First-principles data

compound & space group & system & functional & remark & result \\
\hline
sinoite (Si$_{2}$ON$_{2}$) & - & $\mathrm{As_{i}}$ & r2SCAN with HSE06 band edges & a lower state may be missing; an unsure finite-size correction; the host's gap may be too narrow & (2+/3+) charge transition level above the VBM 0.41 eV; (2+/3+) charge transition level below the CBM 6.20 eV; (1+/2+) charge transition level above the VBM 1.76 eV; (1+/2+) charge transition level below the CBM 4.86 eV; (3-/1-) charge transition level above the VBM 4.90 eV; (3-/1-) charge transition level below the CBM 1.72 eV \\
a-SiO$_{2}$ with a surface OH coverage of 4.1 per nm² & - & reaction [C4H9O3P]H* + HfCp2Me2 → [C4H9O3P]Hf(C5H5)2Me* + CH4 (HfCp2Me2 = bis(cyclopentadienyl)dimethylhafnium) at a full inhibitor layer of butylphosphonic acid (bound by BuPO3H2 + OH* → PC4H10O3* + H2O; 3.4 per nm²), 1.45 nm² surface unit cell, gas-phase pressure of 10 Pa & transition-state theory on HSE06-D3(BJ)//r2SCAN+rVV10 & not checked against measurements; one patch of a glass that a learned potential made; the slab has a lower form; with estimated vibrations & Arrhenius E$_{a}$ of the reaction from the adsorbed state at 250 °C 0.55 eV; log10 k$_{fwd}$ (k$_{fwd}$ in s⁻¹, adsorbed reactant) at 250 °C 7.0; log10 k$_{r}$ (reverse reaction, k$_{r}$ in s⁻¹) at 250 °C -4.7; log10 of the reaction probability at 250 °C -4.7 \\
Sb substituting for Si at the (113) twin boundary in C54 TiSi2 & - & one solute atom per 0.72 nm², with a the shortest axis and c the longest & DFT-PBEsol & not checked against measurements & min E$_{seg}$ vs. substitutional solute in bulk TiSi$_{2}$ (E$_{seg}$ < 0: segregation favored) -0.82 eV \\
clean monoclinic ZrO$_{2}$($\bar{1}$11) slab & - & N atom (bonded to 2 C and Si, and to Zr of the surface; one of 2 alike) of intact adsorbed SiMe2(NMe2)2, θ = 0.75 nm⁻² & HSE06 ΔSCF on r2SCAN+rVV10 geometries & not checked against measurements & ΔE$_{b}$(N 1s) vs. N bound to 2 C and one Si in gaseous (CH3)2Si[N(CH3)2]2 0.88 eV \\
CH$_{3}$CH(CH$_{2}$)CH$_{3}$ transfer from adsorbed Ta(CH$_{3}$CH(CH$_{2}$)CH$_{3}$)I4 to the Al-terminated Al$_{3}$Ta(110) surface to leave adsorbed TaI$_{4}$ & - & - & optB88-vdW//rev-vdW-DF2 & the same calculation in rev-vdW-DF2 missed its lab check & activation energy from the adsorbed reactant 0.13 eV \\
Mo(110) (clean surface) & - & (diisopropylamino)silane adsorbed on a full inhibitor layer of aniline (bound by aniline → C6H6N* + ½ H2; 2.6 per nm²), 1.54 nm² periodic slab model & r2SCAN+rVV10 & not checked against measurements & molecular adsorption energy (negative if bound) -0.60 eV \\
InGaZnO4 (R3m) with Sn on 4% of the Ga sites (4.9×10²⁰ cm⁻³) & - & crystal with Ga and Zn in separate layers, periodic array of neutral dopants, at the undoped r2SCAN lattice, no spin-orbit coupling & TASK on r2SCAN geometries & the same calculation in HSE06 missed its lab check & calculated E$_{g}$(doped) − E$_{g}$(undoped), taken between host-like band edges -0.103 eV \\
interfacial Mn in the Mo(110)/Si$_{3}$N$_{4}$(0001) coincidence interface (beta polymorph of Si$_{3}$N$_{4}$) & - & on the highest-compression Mo site, 1 solute per 1.05 nm², 15:2 surface-cell ratio, 19.5° in-plane rotation, Si$_{3}$N$_{4}$ under 3.6% and 1.5% strain & DFT-r2SCAN & not checked against measurements; an idealized interface, with no sites tried inside the Si3N4 & segregation energy ΔE$_{seg}$ from a bulk Mo substitutional site (negative if bound) -0.21 eV \\
P4mm PbTiO$_{3}$(001) ferroelectric capacitor with SrO-terminated SrRuO$_{3}$(001) top and bottom electrodes in short circuit & - & 13 cation planes thick, ending in TiO2, cubic perovskite SrRuO3 strained to fit the film, abrupt single-domain model, polarity named as it started & r2SCAN+rVV10 & not checked against measurements; the film lost most of its polarization as it relaxed & out-of-plane zero-field polarization of the structure at the film center 19.1 μC/cm2; out-of-plane strain at the film center relative to bulk with the same in-plane lattice parameters -5.1 % \\
adsorbed Al(CH$_{3}$)Br on the Al-terminated γ-TiAl(110) surface & - & - & optB88-vdW//rev-vdW-DF2 & the same calculation in rev-vdW-DF2 missed its lab check & E$_{form}$ using solid Al and HBr, CH$_{4}$ and H$_{2}$ gases as references -1.93 eV \\
Sn_3 on tetragonal W$_{2}$N (β-Mo$_{2}$N type), clean (001) surface & - & adsorption only, no surface reaction & RPBE & the same calculation in r2SCAN+rVV10 missed its lab check; the program warned about an electronic state; the surface is metastable, as it has a lower form & energy of the heaped or upright form less the flat-lying form 4.78 eV \\
Si–N bond-breaking reaction between H$_{2}$F$_{3}$⁻ and a cluster mimicking silicon nitride (Si(NHSiH$_{3}$)$_{2}$F-NHSiH$_{3}$) under aqueous conditions & - & 1 M etchant, 3 more waters treated explicitly, associative channel & ωB97M-V/C-PCM//B3LYP-D4 & this method missed its lab check & ΔG of the reactant complex vs. separated reactants (25 °C) 30.7 kJ/mol; Gibbs free energy of the first transition state (Si-F bond formation and H transfer) relative to the separated reactants at 25 °C 54.9 kJ/mol; free energy of intermediate 1 (adduct) at 25 °C with respect to the separated reactants 18.4 kJ/mol; ΔG(TS2, 4 H transfers) vs. separated reactants at 25 °C 33.0 kJ/mol; Gibbs free energy change from the separated reactants to the second intermediate, an adduct, at 25 °C 6.0 kJ/mol; Int3 adduct free energy vs. free reactants (25 °C) -0.3 kJ/mol \\
one Nb atom on free-standing monolayer h-BN with a four-atom hole (one B and its three neighbours) & - & - & r2SCAN+rVV10 & this method missed its lab check & binding strength at the deepest site, measured from the isolated atom (positive if bound) 3.17 eV; relative energy of the deepest site (zero: Nb atom in its bulk) 3.59 eV; ΔE$_{min}$ (ref. adatom on pristine sheet) -2.24 eV \\
amorphous oxide with a metal composition of In:Ga:Zn = 2:2:1 & - & O atom (bonded to 2 In and 1 Ga at 1.84 to 2.15 Å), defect-free, melt-quenched sample 8 & r2SCAN with semicore states & such values missed their lab check; a learned potential made the glass & C_Q(¹⁷O) 4.79 MHz \\
Si-O bond scission in Si(CH$_{3}$)(OH)$_{2}$-OSiH$_{3}$ (low-k OSG cluster model) by aqueous HF in the presence of HCl & - & explicit solvation by 3 extra waters, 1 molar etchant in preassociated form, associative channel & ωB97M-V/C-PCM//B3LYP-D4 & this method missed its lab check & ΔG of the reactant complex vs. separated reactants (25 °C) 11.5 kJ/mol; Gibbs free energy of the first transition state (Si-F bond formation and 2 H transfers) relative to the separated reactants at 25 °C 59.8 kJ/mol; free energy of intermediate 1 (adduct) at 25 °C with respect to the separated reactants 25.1 kJ/mol; ΔG(separated reactants → TS2) at 25 °C (H transfer) 56.1 kJ/mol; Gibbs free energy change from the separated reactants to the second intermediate, an adduct, at 25 °C 37.5 kJ/mol; ΔG(TS3, Si–O cleavage + H transfer) vs. separated reactants at 25 °C 50.5 kJ/mol \\
gas-phase reaction Zr(N(CH3)2)4 + cyclo[NHSiH2NHSiH2] → Zr(cyclo[NSiH2NHSiH2])(N(CH3)2)3 + HN(CH3)2 & - & second reactant: a molecular model of a silazane ring of two Si; surface modeled: silicon nitride & ωB97X-D3(BJ) & - & d(Zr–N) of the new bond in the first product 2.07 angstrom; Zr–N Mayer bond order in the first product (new bond) 0.83; q$_{Hirshfeld}$(Zr) in product 1 0.69 e; length of the newly formed H–N bond in the second product 1.01 angstrom; Mayer bond index for the H-N bond formed in the second product 0.98 \\
SiO$_{2}$/4H-SiC(11$\bar{2}$0) & - & Si atom (bonded to 3 O at 1.60 to 1.85 Å and 1 C at 1.82 Å; 2.7 Å from the defect's centre; 0.6 Å into the amorphous SiO2 from the interface) at an O vacancy (charge +1; spin moment 1 μB; 0.6 Å into the amorphous SiO2 from the interface) in a stack & DFT-HSE06 & one small model of the interface & ground-state IAO charge of Si 1.63 e \\
TiN(100) (clean surface) & - & reaction Ru(dmbd)(CO)3 → Ru(CO)3* + dmbd* (Ru(dmbd)(CO)3 = tricarbonyl(2,3-dimethylbutadiene)ruthenium) at a full inhibitor layer of ethanol (bound by EtOH → C2H5O* + ½ H2; 6.7 per nm²), less one molecule per cell,, 1.78 nm² surface unit cell, gas-phase pressure of 10 Pa & transition-state theory on r2SCAN+rVV10 & not checked against measurements; a by-product's leaving isn't counted; a structure isn't fully relaxed; from a constrained structure, not a true saddle; its electronic state is in doubt; the product can fall back, so it assumes a further step that takes 1 s; with estimated vibrations & base-10 logarithm of the per-site net rate in s⁻¹ at 150 °C, assuming no competing reactions -33.8; base-10 logarithm of the per-site net rate in s⁻¹ at 250 °C, assuming no competing reactions -30.1; base-10 logarithm of the per-site net rate in s⁻¹ at 350 °C, assuming no competing reactions -27.5 \\
surface decomposition of CH$_{2}$N* to HCN* + H* on the Al termination of θ-CuAl$_{2}$(001) & - & - & harmonic transition-state theory on r2SCAN+rVV10//rev-vdW-DF2 & the same calculation in rev-vdW-DF2 missed its lab check on barriers; the surface itself rearranges & decadic logarithm of the forward rate coefficient in s⁻¹ at 200 °C -0.1; decadic logarithm of the forward rate coefficient in s⁻¹ at 300 °C 2.3; decadic logarithm of the forward rate coefficient in s⁻¹ at 400 °C 3.9; base-10 logarithm of the per-site reverse rate constant in s⁻¹ at 300 °C and unit coverages 10.9 \\
Ta$_{5}$Ga$_{3}$ intermetallic & I4/mcm, tetragonal & geometry optimized at the r²SCAN level & r2SCAN + Boltzmann transport with a constant mean free path & not checked against measurements & three-axis average of the transverse orbital MR at a field-mean free path product of 100 T nm 4.0 %; three-axis average of the transverse orbital MR at a field-mean free path product of 1000 T nm 73 %; longitudinal Lorentz-force magnetoresistance Δρ/ρ$_{0}$ (three-axis mean, B × mean free path = 100 T nm) 2.1 %; longitudinal Lorentz-force magnetoresistance Δρ/ρ$_{0}$ (three-axis mean, B × mean free path = 1000 T nm) 31 % \\
gas-phase reaction AlCl(OiPr)2 → Al(OiPr)2 + Cl & - & - & a collision-limit estimate on ωB97M(2)//PBE0-D3(BJ) & not checked against measurements & upper-bound log10 k(p→∞) at 200 °C, with k in s⁻¹ -37.2; upper-bound log10 k(p→∞) at 300 °C, with k in s⁻¹ -27.7; upper-bound log10 k(p→∞) at 400 °C, with k in s⁻¹ -21.0 \\
a-HfO$_{2}$ with a surface OH coverage of 6.7 per nm² & - & reaction C2H5O* + H2O → EtOH + OH* at a full inhibitor layer of ethanol (bound by EtOH + OH* → C2H5O* + H2O; 5.9 per nm²), 1.19 nm² periodic slab model & ωB97M-V//r2SCAN+rVV10 & r2SCAN+rVV10 missed its lab check on layers' densities and losses; one patch of a glass that a learned potential made; the reference surface relaxed to a lower form & transition-state energy relative to the adsorbed state 0.82 eV; transition-state energy relative to the separated reactants -0.32 eV; reaction energy from the separated reactants to the adsorbed products -0.54 eV; E(separated products) − E(separated reactants) 0.21 eV; desorption energy of the gaseous by-product 0.75 eV \\
YAl$_{3}$N$_{4}$ (yttrium aluminum nitride) & Cm, monoclinic & $\mathrm{B_{i}}$, ordered compound, μ$_{i}$ set to the pure elements & DFT-HSE06 & a lower state may be missing; the guest may have taken a host atom's site; not checked against measurements & defect formation energy with E$_{F}$ halfway between the VBM and CBM -0.28 eV; most stable charge state with the Fermi level at midgap 3 e; formation energy at the VBM for charge state +3 -5.89 eV \\
amorphous hydrogenated carbon (a-C:H) containing 36 at.% hydrogen (C$_{96}$H$_{54}$ model) & - & reaction C=C + H2O → C(OH)-CH of one molecule with one C=C bond, at one 1.33 Å bond picked as typical, with the attacked C bonded to 3 C, and the double bond's other C to 3 C at angles of 108° and 125° to the bond & rev-vdW-DF2 on r2SCAN+rVV10 geometries & the same calculation in r2SCAN+rVV10 missed its lab check on reaction energies; the glass is a bond-switching model & Δ$_{r}$E relative to the infinitely separated molecule and glass, negative if exoergic 0.60 eV \\
antiparallel bilayer of ZrS2 on H-MoTe2 sliding from AbA BaC to AbA CbA stacking & - & site letters run upward, cations lowercase and anions uppercase, layers constrained to equal in-plane lattice constants & DFT (LDA) & not checked against measurements & lattice constant a 3.529 angstrom \\
gaseous AlMe2(nBu) & - & name: butyldimethylaluminium & CCSD(T)//ωB97X-D3(BJ) & not checked against measurements; the ion is at best metastable & electron affinity (adiabatic) 0.04 eV; negative-ion vertical detachment energy 0.74 eV \\
gas-phase reaction e + RhBr$_{3}$ → RhBr$_{2}$ + Br⁺ + 2e & - & - & PBE0-D3(BJ)//ωB97X-D3(BJ) & not checked against measurements; a ground state's spin is unsure & thermodynamic threshold (T = 0 K) 13.47 eV \\
polar orthorhombic (Pca21) ZrO2 with Gd on 6.25% of the cation sites and compensating vacancies on 1.56% of the O sites & - & clamped to the polar phase's (001) plane at +1% biaxial strain, in its own lowest orientation, one quasi-random Zr30Gd2O63 cell & DFT-PBEsol & not checked against measurements & relative energy (polar Pca2_1 film = 0) -5.0 meV per formula unit \\
beta-Ga2O3 & C2/m & C on O's site next to C on O's site, charge -1, spin 1/2, on the O site with 3 Ga at a mean 1.87 Å and the O site with 3 Ga at a mean 1.87 Å, about C2h symmetry, nucleus: Ga with 5 O at 1.96 to 2.25 Å and 1 C at 1.99 Å, 1.99 Å from the atom with the most spin, mean of 2 alike & DD-PBE0 on HSE06 geometries & the isotropic part lacks core polarization & gallium-69 contact hyperfine constant -88.8 MHz; b(⁶⁹Ga) (axial hf term, A∥ = a + 2b) 1.61 MHz \\
gaseous CF2I & - & name: difluoroiodomethyl radical & ωB97M-V//ωB97X-D3(BJ) & - & I 5p weight in the excess-electron MO of the relaxed anion 81 %; C 2p weight in the excess-electron MO of the relaxed anion 10 %; C 2s weight in the excess-electron MO of the relaxed anion 4 %; F 2p weight in the excess-electron MO of the relaxed anion 4 %; RMS radius of the excess-electron orbital in the relaxed anion 1.9 angstrom \\
interstitial O$_{2}$ molecule in a-InGaZnO of composition In:Ga:Zn = 1:2:1 & - & n-type limit with E$_{F}$ at the CBM, vs. O$_{2}$ gas & DFT-HSE06 & a learned potential made the glass; not checked against measurements, and a related check on crystals missed; without dispersion & std. dev. of E$_{form}$ over sites bordering voids at charge 0 0.37 eV; std. dev. of E$_{form}$ over sites bordering voids at charge -1 0.39 eV; std. dev. of E$_{form}$ over sites bordering voids at charge -2 0.42 eV \\
initially bare bixbyite In2O3(111), after replacing 0.6 O per nm² by S & - & in-plane supercell area: 1.78 nm2 & r2SCAN+rVV10 & from a provisional projection & bond-averaged S-In ICOHP for added S atoms with In coordination number 3 -4.32 eV; mean S-In bond order (ICOBI) for added S bonded to 3 In 0.68 \\